Calculated properties

- Y6C2Se3S (space group C2/m): DFT-r2SCAN mean Bader basin volume (Y) 15.0 Å³, mean Bader basin volume (C) 22.0 Å³, mean Bader basin volume (Se) 30.5 Å³, mean Bader basin volume (S) 26.4 Å³